{"formula": "zinc blende InP", "sg": "F-43m, cubic", "case": "C substitutional on In (C_In), charge +1, no free-carrier scattering", "xc": "r2SCAN + T-matrix and Boltzmann transport", "remark": "this method missed its lab check on dopants that give free carriers; the defect's scattering is probably a little low", "critical defect concentration for a 10% drop in κ_L at 300 K [per cm³]": 3.6e+18, "critical defect concentration for a 50% drop in κ_L at 300 K [per cm³]": 5e+19}
{"formula": "4H-SiC", "case": "La substitutional on Si (La_Si), 4H polytype, quasi-cubic (k) Si site, charge -1, no free-carrier scattering, averaged over directions", "xc": "PBEsol (partly with r2SCAN force constants) + T-matrix and Boltzmann transport", "remark": "the same calculation in r2SCAN missed its lab check on dopants that give free carriers; the defect's scattering is probably a little low; from a small supercell, whose images affect the defect strongly", "critical defect concentration for a 10% drop in κ_L at 300 K [per cm³]": 1.5e+18, "critical defect concentration for a 50% drop in κ_L at 300 K [per cm³]": 2.7e+19}
{"formula": "zinc blende BP", "case": "Sn substitutional on P (Sn_P), charge -1, no free-carrier scattering", "xc": "HSE06 (partly with r2SCAN force constants) + T-matrix and Boltzmann transport", "remark": "the same calculation in r2SCAN missed its lab check on dopants that give free carriers", "critical defect concentration for a 10% drop in κ_L at 300 K [per cm³]": 1e+18, "critical defect concentration for a 50% drop in κ_L at 300 K [per cm³]": 2.7e+19}
{"formula": "wurtzite AlN", "case": "As substitutional on N (As_N), charge +1, 1 unpaired electron, no free-carrier scattering, averaged over directions", "xc": "r2SCAN + T-matrix and Boltzmann transport", "remark": "this method missed its lab check on dopants that give free carriers; the defect's scattering is probably a little low; leaves out scattering by the defect's spin or reorientation", "critical defect concentration for a 10% drop in κ_L at 300 K [per cm³]": 1.5e+18, "critical defect concentration for a 50% drop in κ_L at 300 K [per cm³]": 2.8e+19}
{"formula": "β-Ga2O3", "sg": "C2/m, monoclinic", "case": "Ge substitutional on Ga (Ge_Ga), tetrahedral Ga site, charge +1, no free-carrier scattering, averaged over directions", "xc": "r2SCAN + T-matrix and Boltzmann transport", "remark": "this method missed its lab check on dopants that give free carriers; the defect's scattering is probably a little low", "critical defect concentration for a 10% drop in κ_L at 300 K [per cm³]": 3.7e+20}
{"formula": "wurtzite ZnO", "sg": "P63mc, hexagonal", "case": "H at an interstitial site (H_i), charge +1, no free-carrier scattering, averaged over directions", "xc": "HSE06 (partly with r2SCAN force constants) + T-matrix and Boltzmann transport", "remark": "the same calculation in r2SCAN missed its lab check on dopants that give free carriers; the defect's scattering is probably a little low; rough, as an atom is too loosely held to be harmonic", "critical defect concentration for a 10% drop in κ_L at 300 K [per cm³]": 7.4e+18, "critical defect concentration for a 50% drop in κ_L at 300 K [per cm³]": 1.7e+20}
{"formula": "ZnInGaO4", "sg": "R3m, rhombohedral", "case": "Au substitutional on In (Au_In), ordered model, charge +2, no free-carrier scattering, averaged over directions", "xc": "HSE06 (partly with r2SCAN force constants) + T-matrix and Boltzmann transport", "remark": "the same calculation in r2SCAN missed its lab check on dopants that give free carriers; the defect's scattering is probably a little low; the change in the bonds probably reaches beyond the atoms calculated; the real, disordered material conducts heat much less well", "critical defect concentration for a 10% drop in κ_L at 300 K [per cm³]": 5e+19, "critical defect concentration for a 50% drop in κ_L at 300 K [per cm³]": 9.4e+20}
{"formula": "zinc blende GaAs", "sg": "F-43m, cubic", "case": "Ge substitutional on Ga (Ge_Ga), charge +1, no free-carrier scattering", "xc": "PBEsol (partly with r2SCAN force constants) + T-matrix and Boltzmann transport", "remark": "the same calculation in r2SCAN missed its lab check on dopants that give free carriers; the defect's scattering is probably a little low", "critical defect concentration for a 10% drop in κ_L at 300 K [per cm³]": 2.3e+20}
{"formula": "bixbyite In2O3", "sg": "Ia-3", "case": "Ta on In's site, C2-symmetric In site, charge +2, no free-carrier scattering", "xc": "HSE06 (partly with r2SCAN force constants) + T-matrix and Boltzmann transport", "remark": "the same calculation in r2SCAN missed its lab check on dopants that give free carriers; the defect's scattering is probably a little low", "critical defect concentration for a 10% drop in κ_L at 300 K [per cm³]": 1e+20}
{"formula": "C", "sg": "Fd-3m, cubic", "case": "substitutional Cd (Cd_C), charge -2, no free-carrier scattering", "xc": "PBEsol (partly with r2SCAN force constants) + T-matrix and Boltzmann transport", "remark": "the same calculation in r2SCAN missed its lab check on dopants that give free carriers; from a small supercell, whose images affect the defect strongly", "critical defect concentration for a 10% drop in κ_L at 300 K [per cm³]": 1.2e+18, "critical defect concentration for a 50% drop in κ_L at 300 K [per cm³]": 1.8e+19}
{"formula": "c-BAs", "case": "N substitutional on As (N_As), charge -1, 1 unpaired electron, N relaxed off the site, no free-carrier scattering", "xc": "r2SCAN + T-matrix and Boltzmann transport", "remark": "this method missed its lab check on dopants that give free carriers; leaves out scattering by the defect's spin or reorientation", "critical defect concentration for a 10% drop in κ_L at 300 K [per cm³]": 5.1e+17, "critical defect concentration for a 50% drop in κ_L at 300 K [per cm³]": 5.2e+18}
{"formula": "BN", "sg": "F-43m, cubic", "case": "Sn substitutional on B (Sn_B), charge +1, no free-carrier scattering", "xc": "r2SCAN + T-matrix and Boltzmann transport", "remark": "this method missed its lab check on dopants that give free carriers; the defect's scattering is probably a little low", "critical defect concentration for a 10% drop in κ_L at 300 K [per cm³]": 2.7e+18, "critical defect concentration for a 50% drop in κ_L at 300 K [per cm³]": 5e+19}
{"formula": "ZB InAs", "case": "vacancy on As's site, charge +1, no free-carrier scattering", "xc": "r2SCAN + T-matrix and Boltzmann transport", "remark": "this method missed its lab check on dopants that give free carriers; the defect's scattering is probably a little low; the host's gap nearly or wholly closes in this functional; a lower structure may have been missed; this charge state may not be the stable one", "critical defect concentration for a 10% drop in κ_L at 300 K [per cm³]": 1.5e+18, "critical defect concentration for a 50% drop in κ_L at 300 K [per cm³]": 3e+19}
{"formula": "rutile SnO2", "sg": "P42/mnm", "case": "Ta on Sn's site, charge +1, no free-carrier scattering, averaged over directions", "xc": "r2SCAN + T-matrix and Boltzmann transport", "remark": "this method missed its lab check on dopants that give free carriers; the defect's scattering is probably a little low", "critical defect concentration for a 10% drop in κ_L at 300 K [per cm³]": 3.5e+19, "critical defect concentration for a 50% drop in κ_L at 300 K [per cm³]": 6.2e+20}
{"formula": "α-Al2O3", "case": "Be substitutional on Al (Be_Al), charge -1, Be relaxed off the site, no free-carrier scattering, averaged over directions", "xc": "r2SCAN + T-matrix and Boltzmann transport", "remark": "this method missed its lab check on dopants that give free carriers; the defect's scattering is probably a little low", "critical defect concentration for a 10% drop in κ_L at 300 K [per cm³]": 7.4e+19}
{"formula": "zinc blende Ge0.5Si0.5", "sg": "F-43m, cubic", "case": "W substitutional on Ge (W_Ge), ordered model, neutral, 2 unpaired electrons", "xc": "r2SCAN + T-matrix and Boltzmann transport", "remark": "this method missed its lab check; leaves out scattering by the defect's spin or reorientation; the real, disordered material conducts heat much less well", "critical defect concentration for a 10% drop in κ_L at 300 K [per cm³]": 1.6e+18, "critical defect concentration for a 50% drop in κ_L at 300 K [per cm³]": 3.1e+19}
{"formula": "wurtzite GaN", "case": "Zr substitutional on Ga (Zr_Ga), charge +1, no free-carrier scattering, averaged over directions", "xc": "PBEsol (partly with r2SCAN force constants) + T-matrix and Boltzmann transport", "remark": "the same calculation in r2SCAN missed its lab check on dopants that give free carriers; the defect's scattering is probably a little low; from a small supercell, whose images affect the defect strongly", "critical defect concentration for a 10% drop in κ_L at 300 K [per cm³]": 1.6e+19, "critical defect concentration for a 50% drop in κ_L at 300 K [per cm³]": 2.1e+20}
{"formula": "zinc blende AlAs", "case": "Li substitutional on Al (Li_Al), charge -2, no free-carrier scattering", "xc": "r2SCAN + T-matrix and Boltzmann transport", "remark": "this method missed its lab check on dopants that give free carriers; the defect's scattering is probably a little low; the change in the bonds probably reaches beyond the atoms calculated", "critical defect concentration for a 10% drop in κ_L at 300 K [per cm³]": 4e+18, "critical defect concentration for a 50% drop in κ_L at 300 K [per cm³]": 5.3e+19}
{"formula": "diamond cubic Si", "sg": "Fd-3m, cubic", "case": "substitutional Mo (Mo_Si), neutral, 2 unpaired electrons", "xc": "PBEsol (partly with r2SCAN force constants) + T-matrix and Boltzmann transport", "remark": "the same calculation in r2SCAN missed its lab check; leaves out scattering by the defect's spin or reorientation; from a small supercell, whose images affect the defect strongly", "critical defect concentration for a 10% drop in κ_L at 300 K [per cm³]": 3.2e+18, "critical defect concentration for a 50% drop in κ_L at 300 K [per cm³]": 7e+19}
{"formula": "wurtzite BeO", "sg": "P63mc", "case": "F on O's site, charge +1, no free-carrier scattering, averaged over directions", "xc": "HSE06 (partly with r2SCAN force constants) + T-matrix and Boltzmann transport", "remark": "the same calculation in r2SCAN missed its lab check on dopants that give free carriers; the defect's scattering is probably a little low", "critical defect concentration for a 10% drop in κ_L at 300 K [per cm³]": 1.8e+19, "critical defect concentration for a 50% drop in κ_L at 300 K [per cm³]": 2.3e+20}
{"formula": "rutile GeO2", "case": "Ga substitutional on Ge (Ga_Ge), charge -1, no free-carrier scattering, averaged over directions", "xc": "HSE06 (partly with r2SCAN force constants) + T-matrix and Boltzmann transport", "remark": "the same calculation in r2SCAN missed its lab check on dopants that give free carriers; the defect's scattering is probably a little low", "critical defect concentration for a 10% drop in κ_L at 300 K [per cm³]": 3e+20}
{"formula": "cubic GaP", "case": "Y substitutional on Ga (Y_Ga), neutral", "xc": "PBEsol (partly with r2SCAN force constants) + T-matrix and Boltzmann transport", "remark": "the same calculation in r2SCAN missed its lab check; from a small supercell, whose images affect the defect strongly", "critical defect concentration for a 10% drop in κ_L at 300 K [per cm³]": 9e+17, "critical defect concentration for a 50% drop in κ_L at 300 K [per cm³]": 2.3e+19}
{"formula": "beta-Si3N4", "case": "Na substitutional on Si (Na_Si), charge -3, no free-carrier scattering, averaged over directions", "xc": "PBEsol (partly with r2SCAN force constants) + T-matrix and Boltzmann transport", "remark": "the same calculation in r2SCAN missed its lab check on dopants that give free carriers; the defect's scattering is probably a little low; this method makes the pure crystal's conductivity far too high; a defect's relative effect may be much too large", "critical defect concentration for a 10% drop in κ_L at 300 K [per cm³]": 2.5e+18, "critical defect concentration for a 50% drop in κ_L at 300 K [per cm³]": 3.4e+19}
{"formula": "cubic AlP", "case": "Co substitutional on Al (Co_Al), charge -1, 3 unpaired electrons, no free-carrier scattering", "xc": "HSE06 (partly with r2SCAN force constants) + T-matrix and Boltzmann transport", "remark": "the same calculation in r2SCAN missed its lab check on dopants that give free carriers; the defect's scattering is probably a little low; leaves out scattering by the defect's spin or reorientation", "critical defect concentration for a 10% drop in κ_L at 300 K [per cm³]": 1.3e+19, "critical defect concentration for a 50% drop in κ_L at 300 K [per cm³]": 1.8e+20}